Calculated properties

monoclinic ZrO2 in P21/c, gallium at the zirconium position (Ga_Zr), charge +1, spin 1, about C1 symmetry, nucleus: O with 1 Ga at 1.89 Å and 2 Zr at 2.14 to 2.15 Å, 2.62 Å from the atom with the most spin
functional: PBEsol on HSE06 geometries
remark: a lower, rearranged state exists
isotropic ¹⁷O hyperfine coupling a: -5.28 MHz
axial ¹⁷O hyperfine coupling b (A∥ = a + 2b): 5.89 MHz
quadrupole coupling eQVzz/h of ¹⁷O: -2.52 MHz
net spin on the atom (in its Voronoi cell): 0.146 electrons

α-quartz SiO2 in P3221, C on Si's site next to Zr on Si's site, charge -1, spin 1/2, about C1 symmetry, nucleus: O with 1 C at 1.37 Å and 1 Si at 1.62 Å, 1.37 Å from the atom with the most spin
functional: DFT-HSE06
remark: a lower, rearranged state exists
isotropic ¹⁷O hyperfine coupling a: -5.17 MHz
axial ¹⁷O hyperfine coupling b (A∥ = a + 2b): -15.2 MHz
quadrupole coupling eQVzz/h of ¹⁷O: -8.53 MHz
field-gradient asymmetry η: 0.59
net spin on the atom (in its Voronoi cell): 0.078 electrons
net s spin on the atom (in its PAW sphere): 0.001 electrons

monoclinic HfO2 in P21/c, tantalum at the hafnium position paired with lanthanum at the hafnium position (Ta_Hf–La_Hf), charge -1, spin 1/2, about C1 symmetry, nucleus: O with 3 Hf at 2.07 to 2.34 Å, 1 Ta at 2.25 Å and 1 O at 2.38 Å, 2.25 Å from the atom with the most spin
functional: DFT-HSE06
isotropic ¹⁷O hyperfine coupling a: 0.18 MHz
axial ¹⁷O hyperfine coupling b (A∥ = a + 2b): -3.52 MHz
net spin on the atom (in its Voronoi cell): 0.036 electrons
net p spin on the atom (in its PAW sphere): 0.006 electrons

α-Al2O3, germanium at the aluminum position paired with calcium at the aluminum position (Ge_Al–Ca_Al), charge +1, spin 1/2, about C1 symmetry, nucleus: O with 4 Al at 1.84 to 1.98 Å, 2.8 Å from the atom with the most spin
functional: PBEsol on HSE06 geometries
isotropic ¹⁷O hyperfine coupling a: -2.09 MHz
axial ¹⁷O hyperfine coupling b (A∥ = a + 2b): -5.67 MHz
quadrupole coupling eQVzz/h of ¹⁷O: 1.87 MHz
net spin on the atom (in its Voronoi cell): 0.034 electrons

ZrHfO4 in Pc, platinum at the hafnium position (Pt_Hf), polar orthorhombic phase, Hf and Zr in alternate (001) planes, charge +1, spin 1/2, about C1 symmetry, nucleus: O with 1 Pt at 2.03 Å, 2 Zr at 2.13 to 2.28 Å and 1 Hf at 2.47 Å, 3.16 Å from the atom with the most spin
functional: DFT-HSE06
isotropic ¹⁷O hyperfine coupling a: -6.96 MHz
axial ¹⁷O hyperfine coupling b (A∥ = a + 2b): -6.77 MHz
quadrupole coupling eQVzz/h of ¹⁷O: -6.48 MHz
field-gradient asymmetry η: 0.22
net spin on the atom (in its Voronoi cell): 0.037 electrons
net s spin on the atom (in its PAW sphere): 0.001 electrons

B1 MgO, nitrogen at the oxygen position paired with aluminum at the magnesium position (N_O–Al_Mg), charge +1, spin 1/2, about C2v symmetry, nucleus: O with 6 Mg at 2.09 to 2.11 Å, 3.06 Å from the atom with the most spin, mean of 4 alike
functional: DD-PBE0 on HSE06 geometries
isotropic ¹⁷O hyperfine coupling a: -0.40 MHz
axial ¹⁷O hyperfine coupling b (A∥ = a + 2b): -1.17 MHz
quadrupole coupling eQVzz/h of ¹⁷O: 0.13 MHz
net spin on the atom (in its Voronoi cell): 0.004 electrons